Compound, Symmetry, Method, Remark, Result
"Si: silicon with 3 Si and 1 H added, in charge state +1, structure e9d708", -, our DFT code (PBEsol), -, energy relative to the initial configuration -0.73 eV
AlOF, Fddd, r2SCAN, -, bulk modulus 218 GPa
Ac₂BiTe, I4₁/amd, r2SCAN, -, net spin moment 0.00 μ_B/atom
brannerite-type ThTi₂O₆, -, r²SCAN+rVV10, -, net spin moment 0.00 μ_B/atom
SrPd, Cmcm, r2SCAN, -, formation enthalpy -0.61 eV/atom
K₂ZrBr₂Cl₄, C2/m, r²SCAN+rVV10, -, ρ 2.99 g/cm^3; ΔE vs. competing phases 7 meV per atom; cohesive energy Ec 3.92 eV/atom
KPd3H, Pm-3m, r²SCAN+rVV10, -, ρ 8.25 g/cm^3; ΔE vs. competing phases 254 meV per atom; cohesive energy Ec 3.22 eV/atom; D(EF) 0.54 per eV per atom
"CuScO2, doped with 10^17.8 cm⁻³ Mg, grown at 450 °C with anion share 0 and copper share 1 and 10^0 bar of hydrogen", -, VASP (PBEsol with hybrid band edges), "hydrogen from H2 or its compound with the anion, whichever gives it the lower chemical potential", log10 hole carrier concentration (cm-3) 17.18; log10 of the compensating charge density in e/cm³ 15.3; supersaturation of the dopant -0.0746 eV
Rh₃Ag/Os(0001) at 0 °C, -, our DFT code (PBE), -, d-band center εd -1.91 eV; lowest energy of exchange with the subsurface layer 1.07 eV; energy change upon adsorption of CO -1.75 eV; stretching frequency ν(C–O) for top-site CO 2009 cm⁻¹
CsBaSb, Pnma, r²SCAN+rVV10, -, formation enthalpy -1.02 eV/atom
"crystal of ZnTe with lithium doping of 10^16 per cm³, thermally annealed at 500 °C following 780 °C growth at anion share 1 under hydrogen at 10^−1 bar", -, VASP (PBEsol with hybrid band edges), -, log10 hole carrier concentration (cm-3) 17.18; log10 of the compensating charge density in e/cm³ 14.34; supersaturation of the dopant -1.01 eV
CsSn₂, P-3m1, PBE, -, net spin moment 0.00 μ_B/atom